DFT results

Task: estimate the r²SCAN result for WCo7 in P-6m2.
Answer: density 11.17 g/cm³, energy above competing phases 161 meV/atom, cohesive energy 4.97 eV/atom and states at Fermi level 0.96 per eV per atom

Q: What does r²SCAN give for BaSb2B2O7 in R32?
A: The density is 5.15 g/cm³, the energy above competing phases is 12 meV/atom and the cohesive energy is 5.52 eV/atom.

Q: What does r²SCAN give for GdBiS3 in Pnma?
A: The density is 6.41 g/cm³, the energy above competing phases is 39 meV/atom and the cohesive energy is 4.39 eV/atom.

Q: What does r²SCAN give for NaBa3NbO6 in R-3c?
A: The density is 5.68 g/cm³, the energy above competing phases is -51 meV/atom and the cohesive energy is 5.71 eV/atom.

Task: estimate the r²SCAN result for scheelite-type thorium orthogermanate.
Answer: density 7.99 g/cm³, energy above competing phases -8 meV/atom and cohesive energy 6.54 eV/atom
In experiments on ThGeO4 (I41/a), the density is 7.98 g/cm³ (scheelite (α), directly measured density).

Q: What does r²SCAN give for Pb8Te in I4/mmm?
A: The density is 10.54 g/cm³, the energy above competing phases is 111 meV/atom, the cohesive energy is 2.75 eV/atom and the states at Fermi level is 0.60 per eV per atom.

Q: What does r²SCAN give for Zr16Ge16H in Pmm2 (spin-restricted)?
A: The density is 7.21 g/cm³, the cohesive energy is 5.52 eV/atom and the states at Fermi level is 0.34 per eV per atom.

Task: estimate the r²SCAN+rVV10 result for AgCuIn2Te2Se2 in C2.
Answer: density 5.91 g/cm³, energy above competing phases 26 meV/atom and cohesive energy 3.28 eV/atom

Task: estimate the r²SCAN result for Ti3MoRh in Cmcm.
Answer: density 7.34 g/cm³, energy above competing phases 6 meV/atom, cohesive energy 5.47 eV/atom and states at Fermi level 0.72 per eV per atom

Q: What does r²SCAN give for Mg2Rh3In in P-3m1?
A: The density is 8.53 g/cm³, the energy above competing phases is -4 meV/atom, the cohesive energy is 4.25 eV/atom and the states at Fermi level is 0.38 per eV per atom.

Task: estimate the r²SCAN+rVV10 result for K2LiGaAs2 in Cmce.
Answer: density 3.48 g/cm³, energy above competing phases -78 meV/atom and cohesive energy 2.83 eV/atom

Task: estimate the r²SCAN result for Ta5Ge3B in P63/mcm.
Answer: density 13.81 g/cm³, energy above competing phases 12 meV/atom, cohesive energy 6.90 eV/atom and states at Fermi level 0.43 per eV per atom

Task: estimate the r²SCAN result for RuIn2 in Fddd.
Answer: density 10.00 g/cm³, energy above competing phases 187 meV/atom, cohesive energy 3.72 eV/atom and states at Fermi level 0.05 per eV per atom

Q: What does r²SCAN+rVV10 give for CdSiN2 in Pna21?
A: The density is 5.94 g/cm³, the energy above competing phases is -3 meV/atom and the cohesive energy is 4.73 eV/atom.

Q: What does r²SCAN give for CoTe7S7O29(SO3) in P1?
A: The density is 3.97 g/cm³, the energy above competing phases is 144 meV/atom and the cohesive energy is 3.85 eV/atom.

Task: estimate the r²SCAN+rVV10 result for Y2InSe in Cmcm.
Answer: density 6.00 g/cm³, energy above competing phases -8 meV/atom, cohesive energy 4.86 eV/atom and states at Fermi level 0.44 per eV per atom